antipolar orthorhombic Pbca HfO₂ with cation fractions of 6.25% lanthanum and 6.25% niobium, clamped to the polar phase's (001) plane at 0% biaxial strain, in its own lowest orientation, one quasi-random Hf28La2Nb2O64 cell by HSE06 on r2SCAN+rVV10 geometries (remark: not checked against measurements) -> theoretical E_g (counting any defect levels) 4.54 eV
sublimation 1/2 Fe2(C4H14NSi2)4(s) → FeC8H28N2Si4(g) (C4H14NSi2 has SMILES C[SiH](C)[N-][SiH](C)C), molecular crystal, space group P-1, 1 formula unit per primitive cell by rev-vdW-DF2 (remark: this method missed its lab check on differences between like compounds; the crystal's bond lengths may be wrong, to judge by measurements; this functional's sublimation energies depend on the pseudopotentials) -> enthalpy of sublimation at 298 K 182.3 kJ mol⁻¹
Pd/Ir(100) (single adatom) by RPBE (remark: the same calculation in r2SCAN+rVV10 missed its lab check on metal adatoms) -> energy change on adsorbing an isolated atom on the surface (negative if bound) -3.572 eV
reactant complex of the gas-phase oxidative addition Ir(hfac)(CO) + HI → IrH(hfac)I(CO), singlet; hfac: hexafluoroacetylacetonate by ωB97X-D3(BJ) -> entropy relative to the separated reactants at 298 K and 1 bar -138.5 J/(mol K), q_Hirshfeld (first reactant fragment) -0.31 e